Compound  System  Theory  Remark  Result
splitting of chemisorbed AlHF into adsorbed AlF and a hydrogen adatom on Al-terminated Al3Ti(110)  -  rev-vdW-DF2  -  aluminum-hydrogen distance in the activated complex (bond being broken) 2.49 angstrom; ν_imag of the transition state (magnitude, slab frozen) 358 cm⁻¹; Q_ads^TS (Bader, net) -0.94 e; ZPE difference between transition state and initial state -0.05 eV
AlH2Br(a) → AlHBr(a) + H(a) on the W(110) facet  -  rev-vdW-DF2  -  aluminum-hydrogen distance in the activated complex (bond being broken) 1.91 angstrom; ν_imag of the transition state (magnitude, slab frozen) 215 cm⁻¹; Q_ads^TS (Bader, net) -0.27 e; ZPE difference between transition state and initial state -0.04 eV
reaction AlH3(N(CH3)3)* → AlH2(N(CH3)3)* + H* on Ir(111) precovered with 11.6 F per nm²  lateral cell area: 1.03 nm²  rev-vdW-DF2  the saddle has no imaginary mode on a rigid slab  aluminum-hydrogen distance in the activated complex (bond being broken) 1.94 angstrom; Q_ads^TS (Bader, net) 1.75 e; ZPE difference between transition state and initial state -0.01 eV
reaction AlH2(acac)* → AlH(acac)* + H* on Al/Sc-terminated Al3Sc(111)  acac: acetylacetonate  rev-vdW-DF2  -  aluminum-hydrogen distance in the activated complex (bond being broken) 1.96 angstrom; ν_imag of the transition state (magnitude, slab frozen) 119 cm⁻¹; Q_ads^TS (Bader, net) -1.85 e; ZPE difference between transition state and initial state -0.04 eV
AlH3(a) → AlH2(a) + H(a) on the Ni(111) facet  -  rev-vdW-DF2  a reactant or product has no intact minimum; further bonds break past the saddle  aluminum-hydrogen distance in the activated complex (bond being broken) 1.97 angstrom; ν_imag of the transition state (magnitude, slab frozen) 430 cm⁻¹; Q_ads^TS (Bader, net) 0.46 e; ZPE difference between transition state and initial state -0.05 eV
reaction AlH(acac)* → Al(acac)* + H* on Al/Rh-terminated RhAl(110)  acac: acetylacetonate  rev-vdW-DF2  an earlier saddle may be higher  aluminum-hydrogen distance in the activated complex (bond being broken) 2.58 angstrom; ν_imag of the transition state (magnitude, slab frozen) 230 cm⁻¹; Q_ads^TS (Bader, net) 0.88 e; ZPE difference between transition state and initial state -0.05 eV
the reaction AlH(CH3CH(CH3)O)* → Al(CH3CH(CH3)O)* + H* on Al-terminated γ-TiAl(110)  -  rev-vdW-DF2  -  aluminum-hydrogen distance in the activated complex (bond being broken) 2.27 angstrom; ν_imag of the transition state (magnitude, slab frozen) 208 cm⁻¹; Q_ads^TS (Bader, net) -1.60 e; ZPE difference between transition state and initial state -0.04 eV
the reaction AlH2(N(CH3)3)* → AlH(N(CH3)3)* + H* on Ru(0001)  -  rev-vdW-DF2  -  aluminum-hydrogen distance in the activated complex (bond being broken) 2.55 angstrom; ν_imag of the transition state (magnitude, slab frozen) 429 cm⁻¹; Q_ads^TS (Bader, net) 1.16 e; ZPE difference between transition state and initial state -0.06 eV